silicon carbide (P42/mnm) was studied in DD-RSH-CAM, where its calculated DD-RSH-CAM direct–fundamental gap difference E_g,dir − E_g equals 0.82 eV.